compound & symmetry & case & theory & remark & result \\
\hline
Sr₂PtH₄ & I4/mmm, #139 & - & DFT-HSE06 & - & calculated min. direct gap 1.876 eV \\
ordered Ba₀.₅Ca₀.₅Au₂Si₂ & Cmmm, #65 & - & DFT-PBEsol & - & volume per atom 19.6 Å³/atom \\
Ba₄PbTe₅ & I4/mmm, #139 & - & DD-RSH-CAM & - & calculated min. direct gap 2.070 eV \\
W₂TiSi₂C₅ & R3m, #160 & uniaxially strained by +3% along [0001] & DFT-r2SCAN & - & volume per atom 12.1 Å³/atom \\
B₂PAs & P4̄m2, #115 & - & DFT (LDA) & - & lowest ω_opt(Γ) (< 0 if imaginary) 250.4 cm⁻¹ \\
Ba2Au & P-3m1 & - & vdW-DF2 & - & Θ_D (elastic) 96.07 K \\
ScNbV₂P₂ & I4mm, #107 & - & DFT-PBEsol & - & c33 325.0 GPa; c44 97.55 GPa; VRH Poisson's ratio 0.297 \\
Au₂CdI₄ & I4̄2m, #121 & - & DFT-PBEsol & - & lowest ω_opt(Γ) (< 0 if imaginary) 19.91 cm⁻¹ \\
YScW₁₀ & C2/m, #12 & - & DFT-r2SCAN & - & ρ_calc 16.25 g/cm3; mean nearest-neighbour distance 2.727 angstrom; lattice parameter along the a axis 9.026 angstrom; lattice parameter b 9.113 angstrom; lattice parameter c 5.395 angstrom; cell angle beta (conventional cell) 114.7 deg \\
BaCrNiAs₂ & I4̄m2, #119 & pressure: 12 GPa & DFT-PBEsol & without LO-TO splitting & ω_max(Γ) 350 cm⁻¹ \\
Ga₂AlN₂P & P3m1, #156 & biaxial ε_∥ = -2%, (112̄0) plane & DFT-r2SCAN & - & volume per atom 13.4 Å³/atom \\
sodium bismuth disulfide (NaBiS₂) & R3̄m, #166 & - & BEEF-vdW & - & volume per atom 24.5 Å³/atom \\
HfPtPdCu & I-4m2 & +2.4% biaxial strain in the (001) plane & optB88-vdW & - & volume per atom 16.0 Å³/atom \\
ScHfAu₄ & P4/mmm, #123 & - & LDA+SOC & - & calculated band gap 0.00 eV \\
Ra₂LaSbO₆ & R3̄, #148 & uniaxially strained by -1.5% along [112̄0] & DD-r2SCANH & - & calculated min. direct gap 6.841 eV \\
Ge₂Bi₂O₅ & P3̄m1, #164 & - & DFT (LDA) & - & volume per atom 14.6 Å³/atom \\
BeHgS2 & P-4m2 & - & vdW-DF3-opt2 & - & volume per atom 19.4 Å³/atom \\
SiSn & P63mc & - & GFN1-xTB (tight binding) & - & lowest ω_opt(Γ) (< 0 if imaginary) 26.23 cm⁻¹ \\
ordered In₀.₈Ga₀.₂As₀.₂P₀.₈ & Imm2, #44 & - & PET-OMat-S (machine-learned potential) & - & lowest ω_opt(Γ) (< 0 if imaginary) 48.55 cm⁻¹; direction-averaged lattice contribution to the thermal conductivity at room temperature 20.36 W/(m K); lattice thermal conductivity (κ_xx + κ_yy + κ_zz)/3 at room temperature with one isotope per element 20.49 W/(m K) \\
wolframite-type nickel(II) molybdate & P2/c, #13 & uniaxially strained by -2.4% along [100] & DFT-PBEsol & not the ground state & magnetic moment 0.33 μB/atom \\
TiPt₄Al₃ & P4/mmm, #123 & - & DFT-PBEsol & - & density of states N(E) averaged over approximately E_F ± 0.2 eV 0.480 states/eV per atom \\
Sn3NO4F3 & R3 & - & DFT-r2SCAN & without LO-TO splitting & ω_max(Γ) 1356 cm⁻¹ \\
Ag2CdSiSeTe3 & Cm & -2.4% biaxial strain in the (100) plane & DFT-HSE06 & without LO-TO splitting & ω_max(Γ) 399 cm⁻¹ \\
BaMgCu & P4/nmm, #129 & in the BaMgAu lattice & r2SCAN+rVV10+SOC & doubtful: it relaxed to a cell whose proportions differ from the given one's by over 8% & density of states N(E) averaged over approximately E_F ± 0.2 eV 0.797 states/eV per atom \\
ordered In₀.₅Al₀.₅Se & Cc, #9 & - & DFT-r2SCAN & - & average distance between Al and its 4 nearest neighbours 2.393 angstrom \\
Ag₄Pd₄Ge & I4/mmm, #139 & - & MACE-MPA-0 (machine-learned potential) & - & c44 39.33 GPa; VRH Poisson's ratio 0.368; longitudinal wave speed c_L in a polycrystal 3.777 km s⁻¹; shear sound speed (polycrystalline) 1.723 km s⁻¹; Θ_D (elastic) 227.4 K \\
ordered Sn₀.₅Ge₀.₅ & P3̄m1, #164 & pressure: 1 GPa & DFT-r2SCAN & - & lowest ω_opt(Γ) (< 0 if imaginary) 37.42 cm⁻¹ \\
ScPt2Ga & I-4m2 & - & MACE-MPA-0 (machine-learned potential) & - & enthalpy of formation -0.95 eV/atom \\
BaSrAgBi & F4̄3m, #216 & biaxial ε_∥ = +3%, (111) plane & HISS & - & calculated min. direct gap 0.506 eV; total energy per atom referenced to zero strain 10.73 meV per atom; half-trace of the in-plane stress tensor (compression negative) 1.553 GPa \\
TaAuPtPd & I4̄m2, #119 & - & SevenNet-0 (machine-learned potential) & - & lowest ω_opt(Γ) (< 0 if imaginary) 72.31 cm⁻¹ \\
Ag3TiF7 & R3m & +2% uniaxial strain along [11-20] & DFT-r2SCAN & - & volume per atom 13.3 Å³/atom \\
Ba₂V₃O₉ & P2₁, #4 & - & HSE12 & - & magnetic moment 0.07 μB/atom \\